{"compound": "reactant complex of the gas-phase reaction Hf(CH3)2Cp2 + HOSiH2OSiH2OH → Hf(OSiH2OSiH2OH)(CH3)Cp2 + CH4", "system": "singlet; path: direct proton transfer from the second OH; second reactant: a molecular model of a pair of neighbouring silanols; surface modeled: silica", "method": "r2SCAN-D4//ωB97X-D3(BJ)", "remark": "not checked against measurements", "H − H(separated reactants) at 298 K [kJ mol⁻¹]": -27.4}
{"compound": "an intermediate of the gas-phase ligand exchange TaI5 + Al(N(CH3)2)3 → Ta(N(CH3)2)I4 + Al(N(CH3)2)2I", "system": "singlet, with both the old and the new bonds", "method": "PW6B95-D3(BJ)//ωB97X-D3(BJ)", "remark": "not checked against measurements", "H − H(separated reactants) at 298 K [kJ mol⁻¹]": -130.5}